Calculations on a surface Al atom (bonded to 3 O, and to N of the adsorbate; 0.4 Å above the adsorbate-free surface's top heavy atom) beside intact adsorbed SiH3(NiPr2) on bare α-Al2O3(0001) (coverage 0.73 per nm²) with r2SCAN ΔSCF on r2SCAN+rVV10 geometries (remark: its lab check passed, but had no case like this; at best metastable, as a reacted form is lower) yield a binding energy offset of the aluminum 2p3/2 photoemission peak from the substrate's own peak of -0.44 eV, an Al 2p3/2 core-level shift excluding final-state screening, relative to the same line of the substrate of -0.63 eV and a relaxation contribution to the Al 2p3/2 chemical shift with respect to the substrate peak of 0.19 eV.